{"compound": "Ru(0001) with 1.0×10¹⁴ cm⁻² F adsorbed on the terrace", "system": "etch step *RuO2F + *F → RuO2F2(g) (the Ru is an adatom, and takes F from the terrace), periodic surface cell, 1.01 nm² in area", "method": "RPBE//r2SCAN+rVV10", "remark": "not checked against measurements; a structure isn't fully relaxed; its electronic state is in doubt", "reaction energy with the adsorbed products as the final state [eV]": 0.16, "desorption energy of the gaseous reaction product [eV]": 3.08}
{"compound": "the reaction Mo(cyclo[C(CH2)CHCHCHCHCH])* → Mo* + cyclo[C(CH2)CHCHCHCHCH]* on Mo(110)", "method": "RPBE//rev-vdW-DF2", "remark": "this method puts whole depositions too far uphill", "energy change of the surface reaction, each species adsorbed on its own [eV]": -0.16}